{"formula": "N on O's site in amorphous In-Ga-Zn oxide (In:Ga:Zn = 5:1:3)", "case": "at an O site originally bonded to Zn at 2.10 Å, In at 2.10 Å, In at 2.12 Å, In at 2.33 Å", "xc": "HSE06 (relaxed in HSE06)", "remark": "a learned potential made the glass; not checked against measurements, and a related check on crystals missed; one site in one model", "(0/+) level's depth below the conduction band minimum [eV]": 0.97, "(-/0) level's depth below the conduction band minimum [eV]": 0.99, "(-/+) level relative to the valence band maximum [eV]": 1.34, "(0/+) level relative to the valence band maximum [eV]": 1.35, "(-/0) level relative to the valence band maximum [eV]": 1.33}
{"formula": "Sn-O bond breaking by H2O in the water-solvated Sn(OH)3-OSn(OH)3 cluster model of SnO2", "case": "microsolvated by 2 additional waters, hydrolysis in pure water", "xc": "PBE0-D3(BJ)/SMD//B3LYP-D4", "remark": "this method missed its lab check; the change with temperature is unreliable; rough, as its top isn't a saddle; the metal has fewer neighbors than in many solids, so may react far more easily than its film; the metal may hold too few waters; ωB97M-V's barriers on metals are below measured ones; forms with a further bridge, which can be much lower, were left out", "lg(k/s⁻¹) per bond from Eyring theory in pure H2O at 80 °C": 7.2, "lg(k/s⁻¹) per bond from Eyring theory in pure H2O at 160 °C": 8.2}
{"formula": "bare CoSi2(111), ending in a Si-Co-Si trilayer", "case": "surface Si atom (bonded to 3 Co and 3 Si, and to O of the adsorbate; 0.1 Å below the adsorbate-free surface's top heavy atom) beside intact adsorbed MeOH, coverage 0.91 per nm²", "xc": "r2SCAN ΔSCF on r2SCAN+rVV10 geometries", "remark": "its lab check passed, but had no case like this", "Si 2p3/2 core-level binding energy (CLBE, Fermi-level reference, aligned to one measured peak) [eV]": 99.61, "Si 2p3/2 chemical shift referenced to the substrate's own Si 2p3/2 line [eV]": 0.22, "initial-state contribution to the Si 2p3/2 core-level shift relative to the substrate peak [eV]": 0.28, "final-state term of ΔE_B(Si 2p3/2) relative to the substrate peak [eV]": -0.06}
{"formula": "β-Si3N4", "sg": "P63/m", "case": "interstitial Fe, net spin 2 μB at charge -2 and 1 μB at charge -3", "xc": "HISS", "remark": "the same atoms are lower as another defect; may be a broken-symmetry spin state; such values missed their lab check", "E_opt (vertical), electron photoionization to the conduction band from charge -3 [eV]": 1.17, "vertical photoluminescence energy for hole capture at charge -3 [eV]": 5.46}
{"formula": "a-InGaZnO4 functionalized with OH at 6.9 groups/nm²", "case": "surface O atom (bonded to Zn and Ga, and to O of the adsorbate; 0.5 Å below the adsorbate-free surface's top heavy atom) beside adsorbed atomic O, coverage 0.86 × 10¹⁴ cm⁻²", "xc": "r2SCAN on r2SCAN+rVV10 geometries", "remark": "one small patch, and a learned potential made the glass; the surface is metastable, as it has a lower form; a bond of the surface opens", "ground-state QTAIM charge of O [e]": -0.71, "Bader charge of O with the core hole (hole charge included) [e]": -0.42}
{"formula": "In-Ga-O in the amorphous phase (In:Ga at. ratio 1:1)", "case": "O atom (bonded to 1 In and 2 Ga; 3.02 Å from the defect) at an O vacancy (charge 0; the missing O was bonded to 2 In and 1 Ga; nearest metals Ga at 1.7 Å, In at 1.9 Å, In at 2.0 Å, Ga at 3.7 Å and In at 3.7 Å)", "xc": "r²SCAN", "remark": "such values missed their lab check; a learned potential made the glass; the structure isn't a minimum in HSE06", "¹⁷O NMR quadrupolar coupling parameter C_Q [MHz]": 5.85, "η_Q": 0.31}
{"formula": "silicon", "case": "point defect Co_Si, charge -2, spin 3/2, about Td symmetry, nucleus: Si with 4 Si at 2.36 Å, 5.44 Å from the atom with the most spin, mean of 6 alike", "xc": "r2SCAN on HSE06 geometries", "remark": "sensitive to the k-mesh", "site spin magnetisation (Voronoi-cell integration) [electrons]": 0.001}
{"formula": "Sb_5 cluster on the clean m-HfO2(-111) surface", "case": "lowest-energy geometry found, no chemical reaction with the support", "xc": "r2SCAN+rVV10", "remark": "this method missed its lab check", "energy gain per atom on clustering of isolated adatoms (positive if clustering is favorable) [eV]": 1.19, "energy cost of splitting off one atom as an isolated adatom [eV]": 0.79, "mean adsorption energy per atom relative to free atoms (positive = exothermic) [eV]": 2.41, "dissociation energy into adsorbed 3-atom and 2-atom clusters [eV]": 0.49}
{"formula": "vacancy on the Al sublattice at the Al-terminated (101) facet of D0_22-ordered Al3Ta", "case": "ideal bulk truncation, energetically most favorable termination", "xc": "RPBE", "remark": "the same calculation in r2SCAN missed its lab check on pure metals' adatoms; this ideal face wouldn't be stable in equilibrium", "activation energy for migration along [010] [eV]": 0.63, "Arrhenius activation energy for diffusion (formation + migration) in direction [010], stoichiometric material at 300 °C [eV]": 0.91, "migration barrier across [010] [eV]": 0.92, "activation energy for diffusion perpendicular to [010] (formation + migration), stoichiometric crystal at 300 °C [eV]": 1.20}
{"formula": "HfI4/RuO2(110), clean surface", "case": "molecular adsorption, coverage 0.85 nm⁻²", "xc": "rev-vdW-DF2", "remark": "the same calculation in r2SCAN+rVV10 missed its lab check; at best metastable, as a reacted form is lower in r2SCAN+rVV10", "binding energy to the surface (negative if bound) [eV]": -3.94}
{"formula": "platinum silicide", "sg": "Pnma, No. 62", "case": "unsupported (010) film with a thickness of 0.18 nm, made, 1 monolayer, 300 K, transport along [001]", "xc": "PBEsol on rescaled r2SCAN geometries", "remark": "not checked against measurements; as cut, the layer is separate chains rather than a bonded sheet; partly reconstructed from the ideal cut; very sensitive to the Fermi level", "ballistic conductance per unit width [G₀/nm]": 0.897, "ballistic conductance per unit area [×10¹⁵ S/m²]": 0.386, "conductance per unit cross section relative to bulk in the ballistic limit": 0.971, "fraction of bulk conductivity at the same constant scattering time": 0.381}
{"formula": "CH3C(CH3)NH* on Si-terminated Mo3Si(110)", "xc": "rev-vdW-DF2", "shortest C–Mo bond length between adsorbate and surface [Å]": 2.28, "shortest N–Si bond length between adsorbate and surface [Å]": 1.81, "shortest N–Mo bond length between adsorbate and surface [Å]": 2.27, "carbon–carbon bond length in the adsorbate [Å]": 1.52, "adsorbate C–N bond length [Å]": 1.43}